Task: estimate the r²SCAN result for Co substituting for Al at the Σ5 (210)[001] symmetric tilt grain boundary in L1_2-Al3Sc (one Al atom replaced by solute per 1.12 nm² of GB, 2.2 Å from the boundary plane) (remark: not checked against measurements).
Answer: segregation energy relative to a substitutional site in bulk Al3Sc (negative = favorable segregation) -0.31 eV